We ran r²SCAN with HSE06 band edges on Sb_As in CuAu-ordered Ga₀.₅Al₀.₅As [P-4m2] (ordered alloy) and found that its only stable charge state is 0.00 e.